Computed values

Calculations on H<sub>3</sub>PO<sub>4</sub>-mediated Ta–O bond scission in the Ta<sub>2</sub>O<sub>5</sub> model cluster TaO(OH)<sub>2</sub>-OTaO(OH)<sub>2</sub> in water (microsolvated by 4 extra waters, 1 mol/L etchant, metal binds the entering ligand first) with ωB97M-V/SMD//B3LYP-D4 (remark: this method missed its lab check; includes the metal's uptake of water; the metal may hold too few waters; forms with a further bridge, which can be much lower, were left out) yield a Gibbs energy of the reactant complex relative to the separated reactants (25 °C) of -113.2 kJ/mol, a Gibbs energy of the first transition state relative to the separated reactants (Ta-O forms, 25 °C) of -74.4 kJ/mol, a Gibbs energy of the first intermediate relative to the separated reactants (with the bond whole and a new group other than water on the metal, 25 °C) of -128.2 kJ/mol, a Gibbs energy of the second transition state relative to the separated reactants (Ta-O forms, 25 °C) of -93.0 kJ/mol, a Gibbs energy of the second intermediate relative to the separated reactants (with the bond whole and a new group other than water on the metal, 25 °C) of -118.6 kJ/mol and a Gibbs energy of the third transition state relative to the separated reactants (H transfer, 25 °C) of -84.3 kJ/mol.
Calculations on the aqueous cleavage of the Si-C bond of SiH-CH2 at a corner of the cage Si4(CH2)6, whose other corners bear H (a cluster model of SiC) by acid hydrolysis with H3O⁺ (with 3 extra water molecules treated explicitly, 1 mol L⁻¹ etchant, via a dissociative pathway) with ωB97M-V/SMD//B3LYP-D4 (remark: this method missed its lab check; probably too high, as the hydronium must stay beside the bond) yield a Gibbs energy of the reactant complex relative to the separated reactants (25 °C) of 34.7 kJ/mol, a Gibbs energy of the first transition state relative to the separated reactants (3 H transfers, 25 °C) of 167.6 kJ/mol, a Gibbs energy of the first intermediate relative to the separated reactants (with the bond whole, 25 °C) of 159.6 kJ/mol, a Gibbs energy of the second intermediate relative to the separated reactants (with the bond broken and nothing in its place, 25 °C) of 169.0 kJ/mol and a Gibbs energy of the product complex relative to the separated reactants (25 °C) of -30.6 kJ/mol.
Calculations on the reaction Si(SiH<sub>3</sub>)F<sub>2</sub>-SiH<sub>3</sub> + HF<sub>2</sub>⁻ (Si-Si cleavage, aqueous, Si cluster model) (no added explicit waters, c(etchant) = 1 mol dm⁻³, via an associative pathway) with PBE0-D3(BJ)/SMD//B3LYP-D4 (remark: this method missed its lab check; with so few waters the separated reactants lie too high, so the etchant seems too reactive) yield a Gibbs energy of the reactant complex relative to the separated reactants (25 °C) of 25.4 kJ/mol, a Gibbs energy of the intermediate relative to the separated reactants (adduct, 25 °C) of -7.7 kJ/mol, a Gibbs energy of the second transition state relative to the separated reactants (Si-Si breaks and H transfer, 25 °C) of 50.6 kJ/mol and a Gibbs energy of the product complex relative to the separated reactants (25 °C) of -130.3 kJ/mol.
With r2SCAN-D4/SMD//B3LYP-D4, we obtain for the breaking of the Si–N bond by an aqueous H<sub>2</sub>PO<sub>4</sub>⁻ ion in a Si(OSiH<sub>3</sub>)<sub>3</sub>-NHSiH<sub>3</sub> cluster representing silicon oxynitride (associative pathway, 3 additional explicit waters, etchant concentration 1 mol/L) (remark: this method missed its lab check) a Gibbs energy of the reactant complex relative to the separated reactants (25 °C) of 25.5 kJ/mol, a Gibbs energy of the first transition state relative to the separated reactants (Si-O forms, 25 °C) of 42.9 kJ/mol, a Gibbs energy of the first intermediate relative to the separated reactants (adduct, 25 °C) of 32.0 kJ/mol, a Gibbs energy of the second transition state relative to the separated reactants (2 H transfers, 25 °C) of 54.3 kJ/mol, a Gibbs energy of the second intermediate relative to the separated reactants (adduct, 25 °C) of 11.8 kJ/mol and a Gibbs energy of the third transition state relative to the separated reactants (Si-N breaks, 25 °C) of 22.8 kJ/mol.